First-principles data

ωB97X-D3(BJ) predicts that gaseous MoO(NMe2)⁻ (triplet, anion of: (dimethylamido)oxomolybdenum) has a zero-point energy of 2.276 eV.

ωB97X-D3(BJ) predicts that gaseous RuOCl3⁺ (triplet, cation of: trichlorooxoruthenium) has a zero-point energy of 0.210 eV, an ω_min (harmonic) of 118 1/cm and a largest harmonic wavenumber of 1074 1/cm.

ωB97X-D3(BJ) gives gaseous Rh(OMe)3⁻ (doublet, anion of: trimethoxorhodium) a zero-point energy of 3.353 eV.

ωB97X-D3(BJ) predicts that gaseous CHF2⁻ (singlet, anion of: difluoromethyl radical) has a zero-point energy of 0.458 eV.